Computed values

When kyanite (Al2SiO5) is calculated with PBEsol, the ΔHf is -3.1 eV/atom. When Al2SiO5 (P-1) is measured, the formation enthalpy is -3.3604 eV/atom (kyanite, 298.15 K).
When monoclinic Sc2Al3Ge2 [C2/m] is calculated with r2SCAN+SOC (remark: doubtful: it includes the strain energy of another functional's geometry), the ΔHf is -0.5 eV/atom.
We ran TM on monoclinic SrCaNi4F12 [C2/m] and found that its ΔHf is -2.6 eV/atom.
We ran N12 on tetragonal Ca3Zn2Ga [P4/mmm] (remark: doubtful: it includes the strain energy of another functional's geometry) and found that its ΔHf is -0.2 eV/atom.